Calculated properties

Q: What does binary-encounter-Bethe (BEB) theory on Hartree-Fock orbitals with an ωB97M-V threshold give for gaseous GeF4(NCMe) (name: (acetonitrile)tetrafluorogermanium) (remark: this method missed its lab check; its ionization threshold is unsure)?
A: The total electron-impact ionization cross section at the peak is 11.4 Å².

Task: estimate the HSE06 hybrid DFT result for Cl on O's site in amorphous In-Zn oxide (In:Zn = 1:3) (at an O site originally bonded to Zn at 1.92 Å, Zn at 1.96 Å, Zn at 1.99 Å, Zn at 2.02 Å) (remark: a learned potential made the glass; not checked against measurements; one site in one model).
Answer: Fermi level, counted upwards from the conduction band minimum, at which the ion takes two electrons and parts into a neutral O vacancy and a distant ion (charge +1) 1.21 eV

Task: estimate the rev-vdW-DF2 result for adsorbed Me-amd decomposing to adsorbed CH₃NC(CH₃)NCH₂ and H on Co(0001) (Me-amd: N,N'-dimethylacetamidinate).
Answer: dTS(C-H), breaking bond 1.53 Å, modulus of the imaginary harmonic frequency of the transition structure on a rigid slab 974 cm-1, net QTAIM charge on the adsorbate in the transition state -0.63 e and ZPE difference between transition state and initial state -0.17 eV

Q: What does rev-vdW-DF2 give for the band of the bend of OH bonded to Si (mixed with the Si-O stretch of OH bonded to Si; motion of the slab's own bonds; the lower in wavenumber of 2 such; one mode per cell) at the reacting site after the step O-SiMe3* + [AlMe2(OiPr)]2 → O-Al2Me3(OiPr)2* + SiMe4 (earlier: SiMe3(NMe2) binds at O-H and loses NMe2 as HNMe2) on α-cristobalite SiO₂(101) surface with 4.9 single silanol groups per nm² (1.6 nm² cell) (remark: such values missed their lab check in r2SCAN+rVV10; the product may have lower forms)?
A: The ω_harm is 865 cm-1.

Task: estimate the r2SCAN meta-GGA result for an In atom (bonded to 6 O; 3.15 Å from the defect) at interstitial H (charge -1; as H on metal; nearest metals In at 1.8 Å, Zn at 1.9 Å, In at 2.8 Å, Zn at 2.9 Å and In at 2.9 Å) in amorphous In-Zn-O with In:Zn = 5:1 (remark: not checked against measurements; a learned potential made the glass; usually not the lowest form at this charge; without the cell's charged background, about 0.2 eV higher per unit of positive charge; with the core hole its sign may differ).
Answer: In 1s binding energy shift without final-state effects, relative to the In average in the defect-free film -0.17 eV and initial-state ΔBE(In 1s) vs. the same atom without the defect -0.12 eV

Q: What does rev-vdW-DF2 give for N(CH₃)₂-precovered (3.9 nm⁻²), Si-terminated TaSi₂(10-12) with adsorbed SiH₄ (1.53 nm² cell) (remark: the layer rearranges into a higher form than its reference, and a lower one may exist)?
A: The shortest Si_ads–Si_surf distance is 2.61 Å, the smallest bond length between Si of the adsorbate and Ta of the surface is 2.65 Å, the smallest bond length between H of the adsorbate and Ta of the surface is 1.86 Å and the max. Si-H bond length (adsorbate) is 1.77 Å.

Q: What does HSE06 hybrid DFT give for N incorporated on the O sublattice complexed with N incorporated on the O sublattice in zircon (ZrSiO₄) (charge -1, spin 1/2, about C1 symmetry, nucleus: O with 1 Si at 1.63 Å and 2 Zr at 2.13 to 2.26 Å, 2.81 Å from the atom with the most spin) (remark: this charge is never the stable one)?
A: The ¹⁷O A-tensor eigenvalue of smallest magnitude is -0.64 MHz, the ¹⁷O HFC principal value Aii (second largest in magnitude) is -0.74 MHz, the ¹⁷O A-tensor eigenvalue of largest magnitude is -8.94 MHz and the core contribution to the ¹⁷O Fermi contact term is 2.02 MHz.

Q: What does TASK give for an O vacancy near the interface of amorphous Al2O3 on SnO(001) (2.8 Å into the SnO from interface 2, at a site bonded to 4 Sn) (remark: one site in one model; one charge is only metastable; not converged with the cell's size; the same calculation in HSE06 missed its lab check)?
A: The (+2/+1) charge transition level above the VBM of SnO is -0.15 eV.

Task: estimate the r2SCAN meta-GGA result for Ar trapped at a vacancy of Al in ScAl (Pm-3m) (Ar next to 8 Sc and 1 Al).
Answer: ħω_min of the three Ar normal modes (frozen host) 16 meV, Ar LVM energy (middle of 3 modes, fixed host) 21 meV and vibrational quantum hν of Ar in a rigid host (stiffest of three modes) 21 meV

Task: estimate the rev-vdW-DF2 result for HCHO* → HCO* + H*, Ru(0001), 3.1 Me-amd nm⁻² precoverage (1.59 nm² cell, Me-amd: N,N'-dimethylacetamidinate) (remark: this method missed its lab check on clean surfaces' barriers).
Answer: reaction barrier measured from the adsorbed reactant 0.05 eV

Task: estimate the ωB97X-D3(BJ) result for the reaction MoO₂F₂ + HN(CH₃)₂ → MoO₂(N(CH₃)₂)F + HF in the gas phase.
Answer: change in entropy from reactants to products at 298 K and 1 bar -20.4 J/(mol K) and zero-point vibrational energy contribution to the heat of reaction -8.3 kJ/mol

Task: estimate the G0W0@ωB97X-D3(BJ)//ωB97X-D3(BJ) result for gaseous Rh(thd)(CO) (name: carbonyl(2,2,6,6-tetramethyl-3,5-heptanedionato)rhodium) (remark: not checked against measurements).
Answer: ionization energy of occupied level 7, counted from the highest, degenerate levels grouped 11.1 eV, ionization energy of occupied level 8, counted from the highest, degenerate levels grouped 11.9 eV, ionization energy of occupied level 9, counted from the highest, degenerate levels grouped 12.8 eV, ionization energy of occupied level 10, counted from the highest, degenerate levels grouped 13.1 eV, ionization energy of occupied level 11, counted from the highest, degenerate levels grouped 13.2 eV and ionization energy of occupied level 12, counted from the highest, degenerate levels grouped 13.7 eV

Task: estimate the r2SCAN+rVV10 with HSE06 band edges result for Be on Mo's site in 2H-MoSe2 (P63/mmc) (in the growth that favours it most, with chemical potentials relative to the elements of -1.88 eV for Be and -2.27 eV for Mo) (remark: not checked against measurements).
Answer: formation energy at the VBM for charge state 0 3.92 eV, formation energy at the VBM for charge state -1 4.20 eV, formation energy at the VBM for charge state -2 5.22 eV and formation energy for EF in the middle of the band gap 3.51 eV

Q: What does r2SCAN meta-GGA give for Co incorporated on the Zr sublattice in tetragonal zirconia (#137) (remark: this charge state isn't settled)?
A: The Bader charge on Co for defect charge state q = -2 is 1.38 e, the Bader charge on Co for defect charge state q = -4 is 0.51 e and the Bader charge on Co for defect charge state q = -5 is 0.17 e.

Q: What does RPBE on r2SCAN+rVV10 geometries give for a shorted capacitor of polar (Pca21) HfO2 (001) between Mo(110) electrodes (8 cation planes thick, bcc Mo strained to fit the film, abrupt single-domain model, polarization counted from cubic fluorite, with 1 O removed for each outermost cation at its top interface) (remark: not checked against measurements; such voltages were far off in lab checks, mostly with the wrong sign)?
A: The Vbi at D = 0 (top electron barrier minus bottom) is -0.87 V.

Q: What does DD-PBE0 on HSE06 geometries give for Bi on Ge's site next to C on Ge's site in diamond-cubic Ge (Fd-3m) (at the measured lattice, charge 0, spin 1/2, about C3v symmetry, nucleus: Ge with 4 Ge at 2.45 to 2.46 Å, 5.88 Å from the atom with the most spin, mean of 3 alike) (remark: the isotropic part lacks core polarization)?
A: The isotropic component of the germanium-73 hyperfine tensor is -9.46 MHz and the anisotropic ⁷³Ge hyperfine coupling constant b (A∥ = a + 2b) is -0.35 MHz.

Task: estimate the r2SCAN+rVV10 result for the reaction Ti(CF3COO)2* + CF3COOH(g) → Ti(CF3COO)3* + H* (on O) at a top Ti atom (originally bonded to 5 O) on bare anatase TiO₂(101) surface (1.55 nm² cell) (remark: not checked against measurements; a state may be metastable).
Answer: reaction energy for uptake of the ligand -1.18 eV

Task: estimate the DFT (PBEsol) result for zinc blende GaN with Be on 4.17% of the cation sites and Si on 4.17% of the cation sites (stress-free, one quasi-random Ga44Be2Si2N48 cell) (remark: the same calculation in HSE06 missed its lab check).
Answer: calculated bandgap energy (counting any defect levels) 1.8 eV

Q: What does r2SCAN+rVV10 on rev-vdW-DF2 geometries give for an ordered monolayer of the thiol C10H5F17S (R-SH → RS* + ½ H2, R = 1H,1H,2H,2H-perfluorodecyl) on unmodified aluminum (111) (2.42 molecules per nm², 1 per cell) (remark: not checked against measurements)?
A: The WF of the uncoated surface is 4.16 eV.

Q: What does r2SCAN meta-GGA give for Br incorporated on the O sublattice in ferroelectric lithium tantalate (#161)?
A: The nearest-neighbor Br-O distance (charge state +5) is 1.92 Å, the Br off-site displacement, q = +5 is 1.75 Å, the nearest-neighbor Br-O distance (charge state +3) is 1.83 Å, the Br off-site displacement, q = +3 is 0.77 Å, the nearest-neighbor Br-Li distance (charge state +1) is 2.27 Å and the Br off-site displacement, q = +1 is 0.43 Å.

Q: What does RPBE//rev-vdW-DF2 give for the elementary step IrO(hfac)* → hfac* + IrO* over Ir(100) (hfac: hexafluoroacetylacetonate) (remark: this method puts whole depositions too far uphill)?
A: The ΔrE for separately adsorbed species is -1.46 eV.

Q: What does LAK on r2SCAN geometries give for an O atom (bonded to 1 In and 3 Zn at 1.94 to 2.21 Å) in amorphous indium gallium zinc oxide with an atomic ratio of In:Ga:Zn = 2:1:3 (defect-free, quenched sample 7) (remark: such values missed their lab check; a learned potential made the glass)?
A: The electric quadrupole coupling constant C_Q of the O-17 nucleus is -2.08 MHz.

Q: What does ωB97M-V//r2SCAN+rVV10 give for the ligand transfer F* + NbCl5 → Cl* + NbFCl4, which hands Cl to a top Ga atom (originally bonded to 3 F and 2 O) on fluorinated β-Ga2O3(010), with 11.6 F per nm² (1.37 nm² cell) (remark: not checked against measurements; the surface is metastable, as it has a lower form)?
A: The energy of the lowest-energy bound state located relative to the separated reactants is -2.74 eV.

Q: What does LAK on r2SCAN geometries give for InSb (F-43m) with Te on 1.56% of the Sb sites (2.3×10²⁰ cm⁻³) (periodic array of neutral dopants, at the undoped r2SCAN+rVV10 lattice, no spin-orbit coupling) (remark: not checked against measurements; the sampled k-points may miss some valleys)?
A: The Fermi energy above the conduction band edge for jellium doping of the pure host to the same electron density is 0.762 eV.